formula, space group, method, remark, result
CsPdO6I, P312, TASK, doubtful, hole conductivity effective mass (directional harmonic mean) 4.226 m₀
ZnCoS2, P-4m2, HSE06, -, theoretical band gap 2.84 eV
BaAuSn, Pnma, PBEsol, -, average volume per atom 27.5 A^3/atom
C10H14O4Ni, P-1, HSE06, doubtful, hole conductivity effective mass (directional harmonic mean) 2.618 m₀